DFT results

Q: What does SevenNet-l3i5 (machine-learned potential) give for V4WCr (P4/mmm) (remark: without LO-TO splitting)?
A: The highest zone-center phonon is 287 cm-1.

Task: estimate the PBEsol+DMFT result for TaW4Nb (Cmm2).
Answer: largest lasting moment of a d shell in the paramagnet 0.104 μB, largest instantaneous moment of a d shell 1.719 μB and mass enhancement of the quasiparticles 1.022

Task: estimate the HSE06 hybrid DFT result for Rb2ZnSe2 (Ibam).
Answer: formation energy -1.2 eV/atom

Q: What does GGA-PBEsol give for GaZn5 (P-6m2)?
A: The formation energy is 0.0 eV/atom.

Task: estimate the MACE-MPA-0 (machine-learned potential) result for Cu2HgSnS2Te2 (Fmm2).
Answer: shear modulus (Hill average) 14.54 GPa, Young's modulus (Hill average) 39.42 GPa, highest zone-centre vibration of the computed cell 258.3 cm⁻¹, Poisson's ratio (Hill average) 0.356, longitudinal speed of sound in a polycrystal 3.287 km/s and transverse speed of sound in a polycrystal 1.555 km/s

Q: What does GGA-PBEsol give for La2LuScO6 (P-6m2)?
A: The formation energy is -3.3 eV/atom.

Task: estimate the r2SCAN meta-GGA result for BaIn4GeSi2 (P4/mmm).
Answer: calculated band gap 0.0 eV

Q: What does GGA-PBEsol give for BeCdO2 (P-4m2) (remark: doubtful)?
A: The static dielectric constant is 12.

Task: estimate the MS-B86bl result for In4BPSb4 (R3m).
Answer: density of states within about 0.2 eV of the Fermi level 0.120 states/eV per atom

Q: What does r²SCAN+D3(BJ)-ATM give for Na3AsS4 (Pmn21) (remark: doubtful: it includes the strain energy of another functional's geometry)?
A: The formation energy is -0.9 eV/atom.

Q: What does HSE06 hybrid DFT give for BaRh2As2 (I4/mmm) (fixed BaRh2P2 cell)?
A: The calculated band gap is 0.0 eV.

Q: What does r²SCAN+D3(BJ)-ATM give for NbMo7C4 (P3m1)?
A: The volume is 13 Å³/atom.

Task: estimate the r²SCAN+rVV10 result for HfTiMoAu (P4mm).
Answer: calculated band gap 0.0 eV

Q: What does HSE06 hybrid DFT give for Li3SbO4 (P-43n)?
A: The formation energy is -1.7 eV/atom.

Task: estimate the r²SCAN+SOC result for Mg2Cd3S4Se (R3m).
Answer: formation energy -1.1 eV/atom

Q: What does GGA-PBEsol give for Mo (Im-3m) (+1.5% uniaxial strain along [001])?
A: The resistivity times mean free path, ρλ (in the basal plane) is 5.900 10⁻¹⁶ Ω m², the resistivity times mean free path, ρλ (along c) is 6.033 10⁻¹⁶ Ω m², the energy relative to the unstrained cell is 4.778 meV/atom and the uniaxial stress, positive in tension is 6.221 GPa.

Q: What does r2SCAN meta-GGA give for SrCa3Ge4 (Cm)?
A: The mean distance from Sr to its 15 nearest neighbours is 3.574 Å and the mean distance from Ca to its 15 nearest neighbours is 3.563 Å.

Task: estimate the DFT-LDA result for NbCr2C2 (R-3m).
Answer: density of states within about 0.2 eV of the Fermi level 0.863 states/eV per atom

Q: What does r2SCAN meta-GGA give for HfCrAg (P4/nmm) (fixed HfNbAg cell)?
A: The density of states within about 0.2 eV of the Fermi level is 0.781 states/eV per atom.

Q: What does r2SCAN meta-GGA give for C54 TiGe2 (Fddd) (ε_biax = -0.5% in the (001) plane)?
A: The lowest optical phonon at the zone centre (negative if imaginary) is 98.99 cm⁻¹.

Q: What does GW (G0W0 from r²SCAN) give for c-Zr3N4 (I-43d)?
A: The calculated smallest direct gap is 1.163 eV.
As measured, Zr3N4 (I-43d) has a band gap of 1.6 eV (cubic (c-Zr3N4)).

Q: What does GGA-PBEsol give for ScHfN2 (R-3m)?
A: The elastic Debye temperature is 654.5 K.

Q: What does PET-OMat-S+D3(BJ) (machine-learned potential) give for InAl3P4 (P-4m2) (P = 2 GPa)?
A: The volume is 21 Å³/atom.

Q: What does r2SCAN meta-GGA give for CdSnPAs (I212121) (ε_biax = -2% in the (100) plane)?
A: The lowest optical phonon at the zone centre (negative if imaginary) is 48.22 cm⁻¹.

Task: estimate the HSE06 hybrid DFT result for Ta4NbV2 (Cmmm).
Answer: shear modulus (Hill average) 67.84 GPa, Young's modulus (Hill average) 183.4 GPa, highest zone-centre vibration of the computed cell 322.1 cm⁻¹, energy of mixing from Ta4V3 and Ta4Nb3 in the P6/mmm structure -3.408 meV/atom, Poisson's ratio (Hill average) 0.352 and longitudinal speed of sound in a polycrystal 4.787 km/s

Q: What does HSE06 hybrid DFT give for anosovite-type Ta3N5?
A: The calculated band gap is 2.2 eV.

Q: What does r²SCAN+SOC give for AgAl5 (P-62m)?
A: The density of states within about 0.2 eV of the Fermi level is 0.379 states/eV per atom.

Task: estimate the HSE06 hybrid DFT result for Ga2Al2P3Sb (C2) (P = 6 GPa).
Answer: lattice constant a 12.30 Å, lattice constant b 5.517 Å, lattice constant c 5.517 Å, density 4.048 g/cm³, mean distance to the nearest neighbour 2.352 Å and shortest distance from Sb to its first shell of neighbours 2.541 Å

Q: What does HSE06 hybrid DFT give for Sr2GeO4 (I4/mmm)?
A: The calculated smallest direct gap is 5.056 eV.

Q: What does PBE0 give for MgZn2S2Se (I-4m2)?
A: The calculated band gap is 3.8 eV.

Q: What does DFT-LDA give for K2GeSeTe (P21/m)?
A: The electron effective mass is 0.28 m_e.

Q: What does r2SCAN meta-GGA give for Ba2HfZrSi2O10 (P-1)?
A: The highest zone-centre vibration of the computed cell is 939.9 cm⁻¹.